Simulation summary

Task: estimate the r2SCAN, against HSE06's band edges result for interstitial H in spinel MgIn2O4 [Fd-3m].
Answer: formation energy of interstitial H⁺ with the Fermi level at the valence band maximum (H2 gas reference) -1.53 eV